Crystal & Symmetry & System & Theory & Result \\
\hline
LiPt2Bi4 & R-3m & - & r2SCAN+D4 & G-modulus 19 GPa; elastic modulus 51 GPa \\
trigonal PdAuIn2 & P-3m1 & (10-10) facet & RPBE & vacuum work function 3.8 eV \\
orthorhombic InHf6N4 & Cmcm & - & r2SCAN & volume per atom 14 A^3/atom \\
karrooite (MgTi2O5) & - & - & DD-r2SCANH & difference between the lowest direct and fundamental band gaps (E_dir − Eg) in DD-r2SCANH 0.05 eV \\